r²SCAN+rVV10 predicts that the CuInS2 (110)/HfSe3 (001) interface has a work of separation per unit area of 0.39 J/m^2, a shortest nearest-neighbor distance across the interface of 2.86 Å and an interface dipole potential of -0.11 eV.
r²SCAN+rVV10 gives the CaMoO4 (001)/cubic ZnS (100) interface a work of separation per unit area of 0.80 J/m^2, a shortest nearest-neighbor distance across the interface of 2.15 Å and an interface dipole potential of -0.60 eV.